Computed values

A magnesium-on-indium substitution (site 1 of 3) in In7Te10 in R32 (site fraction 1/14) was studied in r2SCAN+rVV10 (remark: doubtful: it includes the strain energy of another functional's geometry), where its ΔE_sub equals 0.08 eV.
Within MACE-MPA-0 (machine-learned potential), the BiPd3 (100) surface in Pmma (11.7 Å thick) is found to have an E_surf of 0.90 J/m2.
the ordered Cd0.8Hg0.2S0.2Te0.8 (11-20) surface in R3m (9.0 Å thick) was studied in LDA, where its computed bandgap energy equals 1.08 eV.
Within GLLB-SC, a 2D form of Sn2CdPbS4 in Pm (2L) (remark: doubtful: the gap is so narrow that the bands may be crossed or inverted) is found to have a computed Eg^dir of 0.241 eV.
A (100) film of Zn2Ge3O8 (about 10 Å thick (on the ordered crystal's own axes), with Mg for the outermost Zn) was studied in r2SCAN, where its electron affinity equals 2.07 eV.
Pt3FeV2 in Cmmm was studied in r2SCAN+rVV10 (remark: not the ground state; doubtful: it includes the strain energy of another functional's geometry), where its E_form equals -0.47 eV atom⁻¹.
CuAgBa2 in P-1 was studied in r2SCAN, where its lattice constant a equals 4.709 Å, its b-axis lattice constant equals 6.753 Å and its unit cell dimension c equals 9.302 Å.
Within PBEsol, a tin-on-iridium substitution in IrSr4O6 in R-3c (site fraction 1/4) is found to have a net spin magnetization integrated over the cell of 3 μB and a highest spin moment of any atom of 0.533 μB.
Within r2SCAN+D3(BJ)-ATM, ordered GaSe0.25S0.75 in C2/m is found to have an average volume per atom of 22.6 Å3/atom.
Ni7Fe3 in C2/m was studied in EAM (force field), where its bulk modulus B equals 280 GPa.
Within r2SCAN, the Ni2PdCo (110) surface in P4/mmm (7.3 Å thick) is found to have an E_surf of 2.10 J/m2.
A (100) film of AgNiO2 (about 10 Å thick (on the ordered crystal's own axes), with Se for the outermost O) was studied in PBEsol, where its density of electronic states g(E) within roughly 0.2 eV on either side of the Fermi level equals 0.613 states/eV per atom, its spin polarisation of the electronic states near the Fermi level equals -31.57 % and its highest spin moment of any atom equals 0.479 μB.
Within r2SCAN, NiRb2Sb2 in Cmcm is found to have an average volume per atom of 34.4 Å3/atom.
Neutral platinum on the palladium site (site 2 of 5) in Bi3Pd12Pt in P4/mmm (32-atom cell, chemical potentials of the pure elements) was studied in MS-B86bl (remark: doubtful: it includes the strain energy of another functional's geometry), where its formation enthalpy equals 0.32 eV.
Within HSE06, MnGe2 in I4/mcm (remark: doubtful: it includes the strain energy of another functional's geometry) is found to have an E_form of 0.25 eV atom⁻¹.
the ordered In0.2Ga0.2Al0.6Sb (010) surface in Cm (4.4 Å thick) was studied in r2SCAN, where its ionisation energy equals 5.26 eV.